At the r²SCAN on r²SCAN+rVV10 geometries level, a free-standing (110) film of 10 cation layers cut from zinc blende (F-43m) ZnO (indexed on a 4.5 × 4.5 × 4.5 Å cell, 2×2 cell, with 6 H2O taken up on each face per 58 Å² cell) (remark: not checked against measurements; sensitive to the arrangement of H) shows a magnitude of the vacuum-level offset between the two faces of 0.01 eV.